DFT results

## bare W(110), C atom (bonded to H and 2 C, and to 2 W of the surface; C-C 1.44 to 1.45 Å, C-surface W 2.56 to 2.57 Å) of intact adsorbed PhSH, coverage 0.88 per nm²
r2SCAN ΔSCF on r2SCAN+rVV10 geometries results
remark: its lab check passed, but had no case like this; at best metastable, as a reacted form is lower
core-level C 1s binding energy (from the Fermi level, calibrated to one measured line): 284.43 eV

## adsorbate-free Rh (111) facet, C atom (bonded to 3 H and N; one of 8 alike) of intact adsorbed Hf(NMe2)4, θ = 1.01 nm⁻²
PBEsol ΔSCF on r2SCAN+rVV10 geometries results
remark: its lab check passed, but had no case like this
core-level C 1s binding energy (from the Fermi level, calibrated to one measured line): 285.26 eV

## SiO₂(101) (α-cristobalite, single SiOH: 4.9 nm⁻²), C atom (in C8H8O2Ru; bonded to H, 2 C and Ru; one of 4 alike) of the adsorbed product of the step Ru(chd)(CO)3 → Ru(chd)(CO)2* + CO (chd = 1,3-cyclohexadiene), θ = 0.61 nm⁻²
PBEsol ΔSCF on r2SCAN+rVV10 geometries results
remark: its lab check passed, but had no case like this; the product may have lower forms
core-level C 1s binding energy (from the vacuum level of the adsorbate-free surface, calibrated to one measured line): 289.96 eV

## adsorbate-free Ir (111) facet, C atom (bonded to F, and to 3 Ir of the surface) of intact adsorbed CF, θ = 0.98 nm⁻²
r2SCAN ΔSCF on r2SCAN+rVV10 geometries results
remark: its lab check passed, but had no case like this
core-level C 1s binding energy (from the Fermi level, calibrated to one measured line): 285.66 eV